At the a learned potential (on structures that it relaxed and DFT didn't) level, GaCrO3 in R-3 (ion: O, by: vacancy, directions: 1) shows an O vacancy migration barrier along the lowest-energy path (machine-learning potential) of 1.37 eV.

At the a learned potential (on structures that it relaxed and DFT didn't) level, calcium hafnate (CaHfO3) in R-3 (ion: O, by: vacancy, directions: 1) shows an O vacancy migration barrier along the lowest-energy path (machine-learning potential) of 0.94 eV.

According to a learned potential (on structures that it relaxed and DFT didn't), bixbyite Al2O3 in Ia-3 (ion: O, by: vacancy, directions: 1) has an O vacancy migration barrier along the lowest-energy path (machine-learning potential) of 0.69 eV.

At the a learned potential (on structures that it relaxed and DFT didn't) level, polar Dion–Jacobson phase Nb2NdCsO7 (ion: O, by: vacancy, directions: 1) shows an O vacancy migration barrier along the lowest-energy path (machine-learning potential) of 1.04 eV.

According to a learned potential (on structures that it relaxed and DFT didn't), VAl3O6 in R3 (ion: O, by: vacancy, directions: 1) has an O vacancy migration barrier along the lowest-energy path (machine-learning potential) of 1.44 eV.

According to a learned potential (on structures that it relaxed and DFT didn't), GaInCoO4 in P2/m (ion: O, by: vacancy, directions: 1) has an O vacancy migration barrier along the lowest-energy path (machine-learning potential) of 1.36 eV.

At the a learned potential (on structures that it relaxed and DFT didn't) level, titania-II in Pbcn (ion: O, by: vacancy, directions: 1) shows an O vacancy migration barrier along the lowest-energy path (machine-learning potential) of 1.24 eV.

At the a learned potential (on structures that it relaxed and DFT didn't) level, ZnMg5O6 in C2/m (ion: O, by: vacancy, directions: 1) shows an O vacancy migration barrier along the lowest-energy path (machine-learning potential) of 2.08 eV.

According to a learned potential (on structures that it relaxed and DFT didn't), Zr2GeO6 in C2/c (ion: O, by: vacancy, directions: 1) has an O vacancy migration barrier along the lowest-energy path (machine-learning potential) of 1.67 eV.

At the a learned potential (on structures that it relaxed and DFT didn't) level, AlGaO3 in R3c (ion: O, by: vacancy, directions: 1) shows an O vacancy migration barrier along the lowest-energy path (machine-learning potential) of 1.60 eV.